DFT results

* slab model of the tetragonal HfO₂ (101) surface (P42/nmc, free-standing, 5 cation layers), indexed on a 3.6 × 3.6 × 5.2 Å cell, with 6 H2O taken up on each face per 45 Å² cell: r2SCAN+rVV10 (remark: not checked against measurements; some molecules are loosely bound and turn easily; sensitive to the arrangement of H; the k-mesh can miss a band edge) mean ionization potential (IP) of the top and bottom surfaces 5.74 eV, E_ea averaged over the two sides 0.86 eV, theoretical electronic band gap (counting any surface states) 4.87 eV